Calculated properties

clean GaAs(110), surface Ga atom (bonded to 3 As, and to C of the adsorbate; 0.5 Å below the adsorbate-free surface's top heavy atom) beside intact adsorbed CO, surface coverage 0.74 nm⁻²
functional: HSE06 ΔSCF on r²SCAN+rVV10 geometries
remark: its lab check passed, but had no case like this
ΔBE(Ga 2p3/2) vs. the substrate peak: 0.31 eV

hydroxylated m-HfO$_2$($\bar{1}$11) with 2.3 terminal OH, 2.3 bridging OH and 2.3 H$_2$O per nm², Ga atom (in C2H6Ga; bonded to 2 C, and to 2 O of the surface) of the adsorbed product of the step O-H* + GaMe3 → O-GaMe2* + CH4, surface coverage 0.76 nm⁻²
functional: r²SCAN ΔSCF on r²SCAN+rVV10 geometries
remark: not checked against measurements; the product may have lower forms
Ga 2p3/2 core-level shift (CLS) from gallium coordinated to 3 C in an isolated GaMe3 molecule: -1.32 eV
ΔBE_initial(Ga 2p3/2) vs. Ga bonded to 3 C in gas-phase GaMe3: -0.41 eV
final-state (screening) contribution to the Ga 2p3/2 core-level shift relative to Ga bonded to 3 C in gaseous GaMe3: -0.91 eV

clean (010) surface of β-Ga$_2$O$_3$, surface Ga atom (bonded to 3 O, and to Cl of the adsorbate; 0.1 Å below the adsorbate-free surface's top heavy atom) beside reacted Cl2 (split into Cl (on O) and Cl (on Ga)), surface coverage 0.73 nm⁻²
functional: r²SCAN ΔSCF on r²SCAN+rVV10 geometries
remark: its lab check passed, but had no case like this; the surface is metastable, as it has a lower form; other products may be lower
ΔBE(Ga 2p3/2) vs. the substrate peak: 0.20 eV
Ga 2p3/2 initial-state shift vs. the substrate line: 0.25 eV
final-state contribution to the Ga 2p3/2 core-level shift relative to the substrate peak: -0.05 eV